* SrZn2Sb2 (P-3m1), neutral Sr vacancy, 30-atom cell: PBE+D3 density of states within about 0.4 eV of the Fermi energy 0.220 states/eV per atom
* BeGePAs (R3m), S replacing As (SAs), 14.3% S doping: PBE density of states within about 0.4 eV of the Fermi energy 0.115 states/eV per atom